At the r²SCAN+D3 level, Eu2Bi2Te2S3 [P-3m1] shows a crystallographic density D_x of 6.82 g/cm3, an energy above the convex hull of competing phases of 21 meV atom⁻¹ and a N(E_F) of 0.06 per eV per atom.